Computed values

r2SCAN predicts that B3 Cs1 O7 Si1 (space group #33) has a nearest neighbours (B–O) of 1.34 Å, a nearest neighbours (Si–O) of 1.61 Å and a nearest neighbours (Cs–O) of 3.02 Å.

r2SCAN+rVV10 predicts that C10H23NOZn (space group #2) has a nearest neighbours (H–C) of 1.09 Å, a nearest neighbours (C–O) of 1.41 Å, a nearest neighbours (N–C) of 1.47 Å and a nearest neighbours (Zn–C) of 1.97 Å.

r2SCAN gives Ge4 La2 Pd3 Zn1 (space group #115) a nearest neighbours (Pd–Ge) of 2.50 Å, a nearest neighbours (Zn–Ge) of 2.58 Å and a nearest neighbours (La–Ge) of 3.30 Å.

r2SCAN+rVV10 gives Al1 In1 Se2 Te2 Zn1 (space group #1) a nearest neighbours (Al–Se) of 2.41 Å, a nearest neighbours (Zn–Se) of 2.48 Å, a nearest neighbours (In–Se) of 2.62 Å and a nearest neighbours (Al–Te) of 2.63 Å.